First-principles data

| crystal | case | theory | remark | result |
|---|---|---|---|---|
| amorphous 5:1:6 indium-gallium-zinc oxide | O atom (bonded to 2 In and 1 Zn at 1.94 to 2.11 Å), defect-free, melt-quenched sample 6 | HSE06 on r2SCAN geometries | such values missed their lab check; a learned potential made the glass | quadrupole coupling C_Q of ¹⁷O 4.41 MHz |
| organosilicate glass (SiCOH) with CH2 as a quarter of its bridges (modelled as Si32C16O48H32) | reaction Si-O + CH3OH → Si-OCH3 + H-O of one molecule with one Si-O bond, lowest found in a search over such bonds | r2SCAN+rVV10 | this method missed its lab check on reaction energies; the glass is a bond-switching model | reaction energy (from the free gas and the empty glass, negative if favourable) -0.27 eV |